{"formula": "wurtzite Zn0.67Mg0.33O with Y on 8.33% of the cation sites and compensating vacancies on 4.17% of the cation sites", "case": "stress-free, one quasi-random Zn26Mg16Y4O48 cell, uniform polarization reversal through the layered hexagonal structure", "xc": "r2SCAN+rVV10", "remark": "includes an atom's hop to another site", "volume per cation site (at the transition state) [Å³]": 23.13, "c/a ratio (at the transition state)": 1.310, "theoretical band gap (at the transition state) [eV]": 1.96}
{"formula": "Al2Fe3Si4", "sg": "Cmcm", "case": "r²SCAN geometry, a < c < b setting", "xc": "HSE06", "ballistic conductance per area (across the (111) plane) [×10¹⁵ S/m²]": 0.491}
{"formula": "amorphous In-Ga oxide (In:Ga = 3:1)", "case": "O atom (bonded to 4 In; 3.23 Å from the defect) at interstitial H (charge +1; as a hydroxyl; nearest metals Ga at 2.4 Å, In at 2.5 Å, Ga at 2.5 Å, In at 2.6 Å and In at 3.3 Å)", "xc": "LAK on r2SCAN geometries", "remark": "such values missed their lab check; a learned potential made the glass", "quadrupole coupling C_Q of ¹⁷O [MHz]": 3.04}
{"formula": "Si22C22O33H66 supercell representing low-k OSG (SiCOH) with one terminal methyl per Si", "case": "one HF molecule, lowest-energy interstitial site of one cell, centre 2.61 Å from the nearest pristine host atom, shortest contact with the host H···O 1.70 Å", "xc": "r2SCAN+rVV10", "remark": "not checked against measurements; the glass is a bond-switching model", "solution energy (from the free gas, negative if bound) [eV]": -0.58, "zero-point correction to the solution energy [eV]": 0.07}
{"formula": "gas-phase dissociative ionization e⁻ + Sb(OEt) → Sb⁺ + OEt + 2 e⁻", "xc": "B2GP-PLYP-D3(BJ)//ωB97X-D3(BJ)", "remark": "not checked against measurements; an atom's spin-orbit lowering may be too small; a structure keeps a stray imaginary mode", "thermochemical threshold energy at 0 K [eV]": 11.13}
{"formula": "RhAl (CsCl prototype), Σ5 (310)[001] symmetric tilt GB, Mn on Al site", "case": "X_Al substitutional at the GB, distance to GB plane 1.3 Å, one X atom per 0.84 nm²", "xc": "r2SCAN", "remark": "not checked against measurements", "segregation energy from a substitutional site in bulk RhAl (negative if bound) [eV]": -0.01}
{"formula": "conversion of surface-bound CO to surface C and surface O on molybdenum (110) already carrying 7.1 CO per square nanometre", "case": "cell cross-section 1.12 nm^2", "xc": "rev-vdW-DF2", "remark": "this method missed its lab check on clean surfaces' barriers; the barrier may be too high, as the path starts above the reactants' lowest state", "activation barrier from the adsorbed reactant [eV]": 1.14, "energy of the transition state less that on the clean surface, both relative to the gas [eV]": 0.66}
{"formula": "amorphous HfO2 with 6.7 OH groups/nm²", "case": "surface O atom (bonded to H and Hf, and to Si of the adsorbate; 0.1 Å below the adsorbate-free surface's top heavy atom; one of 2 alike) beside intact adsorbed SiCl4, adsorbed at an areal density of 0.84/nm²", "xc": "r2SCAN ΔSCF on r2SCAN+rVV10 geometries", "remark": "its lab check passed, but had no case like this; one small patch, and a learned potential made the glass; at best metastable, as a reacted form is lower", "core-level O 1s binding energy (from the vacuum level of the adsorbate-free surface, calibrated to one measured line) [eV]": 537.02, "core-level O 1s binding-energy shift (relative to the substrate's own line) [eV]": 2.68, "initial-state part of the O 1s shift (relative to the substrate's own line) [eV]": 1.36, "final-state (screening) part of the O 1s shift (relative to the substrate's own line) [eV]": 1.32}